Calculated properties

Compound; Space group; Case; Functional; Remark; Substitution energy [eV]
double perovskite MgLa2GeO6; -; Re(Ge), 1 out of 4; DFT-r2SCAN; doubtful: two programs disagree under PBEsol; 1.50
L12-ordered Au3Cu; -; Pb(Au), 1 out of 24; PET-OMAD-S (machine-learned potential); -; 0.87
Ir-Sn compound Ir5Sn7; I4mm; Sb(Sn) (site 2 of 3), 1 out of 21; BEEF-vdW; doubtful: it includes the strain energy of another functional's geometry; 0.00
chalcopyrite CuGaS2; -; Ta(Ga), 1 out of 8; DFT (LDA); doubtful: it includes the strain energy of another functional's geometry; 1.66
OsCl4; Cmmm; V substituting for Os, 1 in 6; HSE06+D3(BJ); doubtful: it includes the strain energy of another functional's geometry; -3.89
β1-Cu3Al; Fm-3m; Cr(Al), 1 out of 8; DFT-r2SCAN; doubtful; 1.44
L12 Pt3In; Pm-3m; Mo substituting for In, 1 in 8; optB86b-vdW; doubtful: it includes the strain energy of another functional's geometry; -0.21
Pd4Cu; I4/mmm; Ag substituting for Cu, 1 in 5; vdW-DF-C09; doubtful: it includes the strain energy of another functional's geometry; 0.40
Ca6Si2O; P2_1/c; Ti(Ca) (site 1 of 3), 1 out of 24; r2SCAN+D3(BJ)-ATM; doubtful: it includes the strain energy of another functional's geometry; 1.55
Cr3Si-type Mo3Si; -; Ni(Si), 1 out of 8; DFT-PBEsol; -; 1.20
zirconium iron silicide (Zr3FeSi3); C2/m; Ga(Si) (next to 3 Fe), 1 out of 18; DFT-PBEsol; -; 1.24
scandium silicide (Sc5Si3); P6_3/mcm; Mo(Sc) (15-fold site), 1 out of 20; r2SCAN+SOC; doubtful: it includes the strain energy of another functional's geometry; 1.47
Cu3PS2Se2; Pmn21; I substituting for Se (site 1 of 2), 1 in 8; SevenNet-l3i5 (machine-learned potential); -; 0.42
Pt-Cu-Zn compound Pt2Cu5Zn; Pbam; Mn(Cu) (site 3 of 3), 1 out of 20; DFT-PBEsol; -; 0.13
CaInGe; P63/mmc; Ta substituting for Ca (next to 6 Ge), 1 in 12; PET-MAD-S 1.6 (machine-learned potential); -; 3.69
MoAl5; C2/c; Co substituting for Al (next to 9 Al and 3 Mo), 1 in 30; DFT-PBEsol; -; 0.15